Simulation summary

r2SCAN+rVV10 predicts that the etch step *OH + *OH → *O + H2O(g) (H2O forming from OH and a neighbouring OH; once the site has reacted with 2 HBr) on bare TiO<sub>2</sub>-terminated tetragonal SrTiO<sub>3</sub>(001) (1.21 nm² surface cell) (remark: not checked against measurements; a better way to the gas may need less) has an energy of the desorbed gaseous product relative to its adsorbed state of 1.35 eV.

DFT-HSE06 gives Ge on Al's site next to a vacancy of O in α-Al2O3 [R-3c] (in its lowest form at each charge) (remark: it may have changed its form; not checked against measurements) a change in defect formation energy at -2% biaxial strain in the (001) plane for charge state -1, with the Fermi level at the VBM of 156 meV.

LAK on r2SCAN geometries gives an In atom (bonded to 5 O; to 6 O without the defect; 2.41 Å from the defect) at an O vacancy holding one H (charge -1; as H on metal; the missing O was bonded to 2 In and 2 Ga; nearest metals Ga at 2.0 Å, In at 2.2 Å, In at 2.4 Å, Ga at 2.5 Å and Ga at 3.3 Å) in amorphous oxide of In and Ga in the atomic ratio 3:1 (remark: such values missed their lab check, which had only other elements; a learned potential made the glass; it may ionize in a larger cell; metals trap two of the electrons, and in HSE06 such forms are almost never as stable as charge +1; includes a lasting rearrangement of the glass) a ¹¹⁵In quadrupole coupling C_Q (eQV_zz/h) of 327 MHz.

scalar-relativistic PBE0 predicts that an isolated pair of neutral Te and I atoms (lowest electronic state found, relative to the separate atoms) (remark: not checked against measurements) has a V(r = 2.4 Å) of -1.732 eV.

transition-state theory on rev-vdW-DF2//r2SCAN+rVV10 gives the reaction RuCpEt(CO)2 → C9H9O2Ru* + H* (by C-H scission; RuCpEt(CO)2 = dicarbonyl(cyclopentadienyl)(ethyl)ruthenium) at a full inhibitor layer of aniline (bound by aniline → C6H6N* + ½ H2; 1.9 per nm²) on Ru(0001) (clean surface) (1.57 nm² slab cell, gas phase at 10 Pa) (remark: not checked against measurements; a higher saddle may lie on the way; an unconfirmed saddle; assumes that the H is carried off; with estimated vibrations) a log10 of the net rate per site in s⁻¹ at 150 °C, ignoring competing reactions of 4.2, a log10 of the net rate per site in s⁻¹ at 250 °C, ignoring competing reactions of 4.2 and a log10 of the net rate per site in s⁻¹ at 350 °C, ignoring competing reactions of 4.1.

DFT-PBEsol predicts that Al at the coincidence interface of Cu(111) with Ru(0001) (one solute atom per 0.72 nm², matched at 13:12 surface cells, rotated by 16.1°, Ru strained by -2.7% and -2.7%) (remark: the same calculation in r2SCAN missed its lab check; an idealized interface, with no sites tried inside the Ru; the conductor would break within itself first) has a Δ(2γ_int) per solute atom in the Rice-Wang model, solute on the Ru fracture surface (negative = embrittling) of 0.72 eV.

HSE06 (partly with r2SCAN force constants) + T-matrix and Boltzmann transport gives a Li<sub>Mg</sub> center in MgO (q = -1, defect density 1×10²⁰ cm⁻³, without phonon-carrier scattering) (remark: the same calculation in r2SCAN missed its lab check on dopants that give free carriers) a κ<sub>lat</sub> at 300 K with the defects modeled as pure mass disorder of 52.2 W m⁻¹ K⁻¹.

DFT-PBEsol predicts that cleavage along a (0001) plane doped with Cu at Co sites in Co [P6<sub>3</sub>/mmc] (Γ_Cu = 4.78 nm⁻² (1 per 4 primitive 2D cells), cell charge q = 0, cleaved between atomic planes spaced by 1.98 Å) has a rigid decohesion energy at an opening of 2.2 Å of 4.520 J/m2 and a decohesion energy for complete rigid separation of 4.856 J/m2.

ωB97M-V//ωB97X-D3(BJ) gives the gas-phase electron-impact dissociative ionization CF<sub>2</sub>CFCF<sub>2</sub> + e⁻ → CF<sub>2</sub>⁺ + C<sub>2</sub>F<sub>3</sub> + 2e⁻ (parent molecule: pentafluoroallyl radical) (remark: not checked against measurements) a thermodynamic energy threshold E<sub>thr</sub> at 0 K of 14.67 eV.

transition-state theory on optB88-vdW//r2SCAN+rVV10 predicts that tetrakis(dimethylamido)hafnium adsorbed on a full inhibitor layer of methoxytrimethylsilane (bound by SiMe3(OMe) → SiC4H11O* + ½ H2; 2.7 per nm²) on bare W(110) (1.48 nm² cell) (remark: not checked against measurements; with estimated vibrations) has a log10(k<sub>des</sub>/s⁻¹) for molecular desorption at 150 °C of 10.9 and a log10(k<sub>des</sub>/s⁻¹) for molecular desorption at 250 °C of 12.5.

HSE06//r2SCAN+rVV10 predicts that the reaction HF(g) → HF(surface, split or whole) on initially clean, siloxane-terminated α-quartz SiO<sub>2</sub>(0001) surface after adsorption of 3.5 HF molecules per nm² (1.44 nm² surface cell) (remark: not checked against measurements; a rebuilt layer, which a real surface needn't reach) has a cumulative average reaction energy up to this coverage, starting from zero of -1.11 eV and an interval-averaged reaction energy (coverage from 2.8/nm² to the current coverage) of -0.99 eV.

LAK predicts that 4H-Ag [P6<sub>3</sub>/mmc] (remark: not checked against measurements) has a Sharvin conductance per unit area through the (0001) plane of 0.856 ×10¹⁵ S/m², a Sharvin conductance per unit area through the (10-10) plane of 0.861 ×10¹⁵ S/m², a Sharvin conductance per unit area through the (11-20) plane of 0.912 ×10¹⁵ S/m², a Sharvin conductance per unit area through the (10-11) plane of 0.863 ×10¹⁵ S/m² and a ballistic conductance per area, mean over all planes of 0.874 ×10¹⁵ S/m².

DFT-PBEsol gives the Σ3 [1-10] (33-2)/(-1 -1 14) asymmetrical tilt grain boundary in bcc tantalum (remark: not checked against measurements) a W<sub>sep</sub> of 5.02 J/m2.

DFT-r2SCAN predicts that an O atom (bonded to 1 In, 1 Ga and 1 Zn; 2.81 Å from the defect) at an O vacancy (charge +2; the missing O was bonded to 1 Ga and 2 Zn; nearest metals Zn at 2.2 Å, Ga at 2.5 Å, Zn at 2.8 Å, Ga at 3.1 Å and Ga at 3.5 Å) in amorphous InGaZnO<sub>4</sub> (a-InGaZnO<sub>4</sub>) (remark: not checked against measurements; a learned potential made the glass; without the cell's charged background, about 0.2 eV higher per unit of positive charge; with the core hole its sign may differ) has a ΔE<sub>B</sub>(O 1s, initial state) with respect to the pristine-film O average of 0.57 eV and an initial-state oxygen 1s core-electron binding energy minus that of the same atom without the defect of 0.35 eV.

HSE06 ΔSCF gives an O atom (bonded to 3 Hf at 2.03 to 2.11 Å; 5.2 Å into the amorphous HfO2 from the interface) in a stack of amorphous HfO<sub>2</sub> on an amorphous SiO<sub>2</sub> substrate (remark: atoms' shifts narrowly missed their lab check; one small model of the interface) a ΔE<sub>B</sub>(O 1s) referenced to the average line position inside the a-HfO<sub>2</sub> layer of 0.35 eV.

r2SCAN + Landauer transport predicts that the H-doped Σ13 (431)[-111] symmetric tilt GB in fcc Cu (interstitial, 1.02 solute atoms/nm²) (remark: this method missed its lab check on pure metals' clean boundaries; may not be converged) has an increase in resistance-area product over the clean boundary of 0.025 fΩ m², an AR of 0.167 fΩ m², an average reflection probability R of 16.2 % and a specific Landauer conductance (per unit area) of 0.9695 ×10¹⁵ S/m².

DFT (LDA) gives tetragonal ZrO<sub>2</sub>:Ti (P42/nmc, Ti at 6.25% of cations) (polar-phase (111) in-plane lattice, ε<sub>∥</sub> = +3%, this phase in its lowest-energy epitaxial orientation, single quasirandom Zr<sub>30</sub>Ti<sub>2</sub>O<sub>64</sub> supercell) (remark: not checked against measurements; the tetragonal cell is distorted, and is tetragonal only on average) a direction-averaged optical permittivity of 5.56.

PBE0-D3(BJ)//ωB97X-D3(BJ) predicts that the gas-phase dissociative electron attachment e⁻ + NiCl(NH2) → NiCl⁻ + NH2 (remark: not checked against measurements; a ground state's spin is unsure) has a thermodynamic energy threshold E<sub>thr</sub> at 0 K of 1.74 eV.

scalar-relativistic r2SCAN predicts that a free pair of neutral ruthenium and tin atoms (different orbitals for different spins, lowest state found) (remark: spin-contaminated, so the true ground state's may differ) has a N↑ − N↓ at 0.4 Å separation of 2 and a N↑ − N↓ at 1.6 Å separation of 0.00.

LAK on r2SCAN geometries gives the 16 Ga atoms in a-In–Ga–Zn–O with cation ratio In:Ga:Zn = 4:2:3 (melt-quench model no. 6, without defects) (remark: such values missed their lab check; a learned potential made the glass) an overall mean magnitude of the ⁷¹Ga NMR quadrupolar coupling C_Q of 16.0 MHz, a ⁷¹Ga QCC C_Q (mean magnitude over the 10 atoms with oxygen coordination number 4) of 17.5 MHz and a ⁷¹Ga QCC C_Q (mean magnitude over the 6 atoms with oxygen coordination number 5) of 13.4 MHz.

DFT-r2SCAN gives hydrogen interstitial (H_i) in a-In-Ga-Zn-O with In:Ga:Zn = 1:1:4 (q = 0, H–Zn = 1.76 and 1.88 Å, nearest O at 2.26 Å from H) (remark: a learned potential made the glass) a net charge on H by Bader partitioning of -0.19 e.

r2SCAN on r2SCAN+rVV10 geometries gives the reaction Si-N + CH3OH → Si-OCH3 + H-N of one molecule with one Si-N bond in hydrogenated amorphous silicon carbonitride (a-SiCN:H, 39 at.% H, Si<sub>36</sub>N<sub>22</sub>C<sub>28</sub>H<sub>54</sub> cell) (one typical site: 1.76 Å bond, attacked Si with 4 N neighbors, leaving N with 1 H and 2 Si neighbors, angles to the bond 112° and 113°) (remark: barely checked against measurements; the glass is a bond-switching model; probably about 0.2 eV too low, to judge by coupled cluster on molecules; the highest of 2 saddles) a saddle-point energy (isolated molecule + pristine glass taken as zero) of 2.69 eV and an E<sub>act</sub> with respect to the molecule's most favorable state next to the bond of 3.01 eV.

r2SCAN+rVV10 predicts that one Ir atom on free-standing monolayer 1H-MoTe2 with O in place of one Te of the upper face (where it lands from above, in a periodic sheet of 63 atoms) has a highest occupied level relative to vacuum on the atom side of -4.71 eV and a lowest unoccupied eigenvalue aligned to the electrostatic vacuum potential on the atom's side of -4.29 eV.

LC-ωPBE-D3(BJ)/SMD//B3LYP-D4 gives the cleavage of the In–P bond by HCl in water for the In(OH)<sub>2</sub>(H<sub>2</sub>O)-PH<sub>2</sub> cluster model of InP (microsolvated by 3 additional H2O, c(preassociated etchant) = 1 mol/L, entering ligand first adds to the metal center) (remark: this method missed its lab check; includes the metal's uptake of water; the metal may hold too few waters) a ΔG(separated reactants → reactant complex) at 25 °C of -44.2 kJ mol⁻¹, a Gibbs energy of activation Δ‡G for TS1 measured from the isolated reactants (formation of the In-Cl bond, 25 °C) of -32.0 kJ mol⁻¹, a relative Gibbs energy of intermediate 1 (bond intact, new group other than H2O on the metal center, 25 °C, separated reactants = 0) of -74.9 kJ mol⁻¹, a ΔG(separated reactants → TS2) at 25 °C (H transfer) of 4.7 kJ mol⁻¹, a Gibbs free energy of the second intermediate (bond intact, new non-water ligand on the metal) relative to the separated reactants at 25 °C of -46.6 kJ mol⁻¹ and a free energy at 25 °C of the third activated complex (cleavage of the In-P bond) with the separated reactants taken as zero of -39.7 kJ mol⁻¹.